First-principles data

formula  space group  theory  theoretical minimum vertical band gap [eV]
LiCa2AgBr6  R3  r2SCAN  3.917
strontium barium sulfide (Sr3BaS4)  Cmmm  SCAN+rVV10  2.713